formula; space group; experiment; theory; calculated bandgap energy [eV]
As2TeSe2; Cm; As2TeSe2 (amorphous): optical gap 1.0 eV (298 K, photon energy where absorption coefficient is about 8 cm-1, optical transmission); r²SCAN; 1.34
trigonal Rb₄BiO₃I; #156; -; r2SCANh; 3.85
hexagonal Sr₂AlSbO₆; #186; -; r²SCAN; 3.71
BPH3F5; P1; -; r2SCAN+D4; 7.48